First-principles data

Q: What does harmonic transition-state theory on optB88-vdW//rev-vdW-DF2 give for the reaction Al(N(CH3)2)2I* → Al(N(CH3)2)I* + N(CH3)2* on Al/Cu-terminated η2-CuAl(001) (axes b < c < a) (remark: the same calculation in rev-vdW-DF2 missed its lab check on barriers; the barrier may be too low, as DFT didn't follow the whole path)?
A: The log10 k_fwd (s⁻¹) at 200 °C is 2.1, the log10 k_fwd (s⁻¹) at 300 °C is 4.2, the log10 k_fwd (s⁻¹) at 400 °C is 5.6, the log10(k_rev/s⁻¹) at 300 °C, per site at unit coverages is 6.1 and the base-10 logarithm of the reactive sticking coefficient at 300 °C is 0.0.

Q: What does harmonic transition-state theory on RPBE//rev-vdW-DF2 give for CH₃C(CH₃)NCHCH(a) → CH₃C(CH₃)N(a) + C₂H₂(a) at the Al-terminated Ni₂Al₃(10-11) surface?
A: The log10 k_fwd (s⁻¹) at 200 °C is 8.3, the log10 k_fwd (s⁻¹) at 300 °C is 9.5, the log10 k_fwd (s⁻¹) at 400 °C is 10.3 and the log10(k_rev/s⁻¹) at 300 °C, per site at unit coverages is 1.5.